The band of the Si-O stretch of OH bonded to Si (mixed with the bend of OH bonded to Si; motion of the slab's own bonds; the highest in wavenumber of 3 such; one mode per cell) at the reacting site after the step O-HfBr3* + H → O-HfBr2* + HBr (earlier: HfBr4 binds at O-H and loses Br as HBr) on α-cristobalite SiO2(101) with 4.9 single silanols per nm² (1.6 nm² cell) was studied in r²SCAN+rVV10 (remark: such values missed their lab check in r2SCAN+rVV10; the product may have lower forms), where its wave number (harmonic) equals 976 cm⁻¹.